{"formula": "amorphous Si2N2O with 1.7 NH2, 3.4 OH and 3.4 NH per nm²", "case": "etch step (*N)(*O)2Si(NH2) + HCl(g) → (*N)(*O)2SiCl + NH3(g) (HCl replacing NH2), at the Si that starts bonded to O at 1.63, O at 1.64, N at 1.71 and N at 1.72 Å, whose 1.71 Å bond breaks, 1.18 nm² cell", "xc": "r²SCAN+rVV10", "remark": "not checked against measurements; a proton is already shared or passed in the adsorbed state; one patch of a glass that a learned potential made; one site of one small amorphous model; the surface is metastable, as it has a lower form", "ΔE_ads prior to reaction (< 0 when bound) [eV]": -0.83}
{"formula": "a free-standing (001) film of 6 cation layers cut from tetragonal (P42/nmc) HfO2", "case": "indexed on a 3.6 × 3.6 × 5.2 Å cell, with 1 NH3 taken up on each face per 25 Å² cell", "xc": "r²SCAN+rVV10", "remark": "not checked against measurements; the film left that phase as it relaxed, and what it became depends on the search", "CN_eff (cation layer 1 from the surface, two-face average)": 5.4}
{"formula": "2H-WSe₂", "sg": "P6₃/mmc", "case": "defect pair of a vacancy on the Se sublattice and Re at the W position (V_Se–Re_W), 2H polytype, at the measured lattice, charge +1, atom: Se with 1 Re at 2.50 Å and 2 W at 2.52 to 2.53 Å, 2.5 Å from the defect", "xc": "r²SCAN ΔSCF", "remark": "such values missed their lab check, which had only other elements", "change in selenium 3d binding energy from its perfect-crystal value [eV]": 0.61, "initial-state component of the selenium 3d XPS chemical shift, referenced to the defect-free host [eV]": 0.68, "ΔEB(Se 3d) due to final-state effects (vs. the pristine host) [eV]": -0.07}
{"formula": "elementary step SiHCl₃* → SiCl₃* + H* on the Si termination of Mo₃Si(110) at 8.9 nm⁻² C precoverage", "case": "in-plane cell area 1.35 nm²", "xc": "rev-vdW-DF2", "remark": "this method missed its lab check on clean surfaces' barriers; the surface itself rearranges; may include a further rebuilding of the surface", "activation energy (Ea) relative to the adsorbed reactant state [eV]": 0.61}